Calculated properties

AtIBr$_2$ [Cmc2$_1$], at 4 GPa; rVV10; longest distance from At to its first shell of neighbours: 2.986 Å; change in volume: -16.21 %